{"compound": "α-cristobalite SiO2(101) with a single-silanol density of 4.9 nm⁻²", "system": "band of the rock of CH3 bonded to Si (mixed with the antisymmetric Si-C stretch of CH3 bonded to Si; the 2nd highest in wavenumber of 3 such; 2 modes per cell) at the reacting site before the step O-SiMe3* + BCl3 → O-BCl2* + SiMe3Cl (earlier: SiMe3(NMe2) binds at O-H and loses NMe2 as HNMe2), 1.6 nm² cell", "method": "r²SCAN+rVV10", "remark": "such values missed their lab check in r2SCAN+rVV10", "min. harmonic freq. in the band [cm^-1]": 758, "harmonic frequency ω of the band's highest-frequency mode [cm^-1]": 768}